Calculated properties

At the r2SCAN+SOC level, Mn6V3NbTa2 in Cmmm (+3% biaxial strain in the (010) plane) shows an electronic density of states near the Fermi level (within about 0.4 eV) of 0.391 states/eV per atom.

According to SCAN+rVV10, TiHf2SSe5 in Cm (at 3 GPa) has a V/N of 22.0 Å³ per atom.